First-principles data

Within r2SCAN, CuInY2 (space group P4/mmm) is found to have a volume of 24.1 Å³/atom.
Within PET-MAD-S 1.6 (machine-learned potential), BeCaGe2Zn (space group P4/nmm) is found to have a bulk modulus of 69 GPa.
Within PBE, a (100) film of Ru2GeSi (about 10 Å thick, with Pb for the outermost Ge) is found to have a density of states within about 0.2 eV of the Fermi level of 0.842 states/eV per atom.
A neutral Na vacancy in O3-type NaCrS2 (space group R-3m) (28-atom cell) was studied in PBEsol, where its net spin moment of the cell equals 20 μB and its largest spin moment on one atom equals 2.628 μB.
Within PBEsol, As2CdSrZn (space group P3m1) is found to have an elastic constant C44 of 17.06 GPa.
Within EAM (force field), CoNiPdPt (space group P4mm) is found to have a volume of 12.9 Å³/atom.
Within PBEsol, a neutral Se vacancy in Cd3SeTe2 (space group C2) (24-atom cell) is found to have a density of states within about 0.4 eV of the Fermi level of 0.039 states/eV per atom.
rutile titania (space group P4_2/mnm) was studied in PBEsol (remark: doubtful: it includes the strain energy of another functional's geometry), where its formation energy equals -3.23 eV/atom. In experiments on it, the formation enthalpy is -944.75 kJ/mol (rutile, 298 K, internally consistent dataset, optimised value).